DFT results

We ran r2SCAN on PdNiCu3 [C2/c] and found that its mean bond length between the Ni site and its 12 nearest neighbours is 2.566 angstrom.
When CrWNi10 [Cm] is calculated with PBEsol, the mean bond length between the Ni site and its 12 nearest neighbours is 2.483 angstrom.
When Ni3Ag2Cu2 [C2/m] is calculated with PBEsol, the mean bond length between the Ni site and its 12 nearest neighbours is 2.597 angstrom.
When FeCo3Ni [P21/m] is calculated with r2SCAN, the mean bond length between the Ni site and its 12 nearest neighbours is 2.489 angstrom.
When Ni3CoPt4 [C2/m] is calculated with PBEsol, the mean bond length between the Ni site and its 12 nearest neighbours is 2.633 angstrom.
We ran r2SCAN on FeNiCo16 [C2/m] and found that its mean bond length between the Ni site and its 12 nearest neighbours is 2.483 angstrom.
When Fe3CoNi2 [C2/m] is calculated with PBEsol, the mean bond length between the Ni site and its 12 nearest neighbours is 2.478 angstrom.
When Co2Ag2CuNi [C2/m] is calculated with PBEsol, the mean bond length between the Ni site and its 12 nearest neighbours is 2.645 angstrom.